## α-cristobalite SiO2(101) surface with 4.9 single silanols/nm², etch step (*O)3Si(SH) + H2O(g) → (*O)3Si(OH) + H2S(g) (H2O replacing SH), 1.63 nm² cell
r²SCAN+rVV10 results
remark: not checked against measurements
energy change on adsorption of the intact reactant (negative if bound): -0.75 eV
ΔE (separated reactants → separated products): -0.52 eV
reaction energy ΔE_r (free reactants to adsorbed products, desorption excluded): -0.88 eV
energy required to desorb the volatile reaction product: 0.36 eV